rhombohedral Ge3Si(11-20) surface (R3m, No. 160), H-terminated 5.9 Å slab by PBEsol+D3(BJ)-ATM -> ionization potential 4.54 eV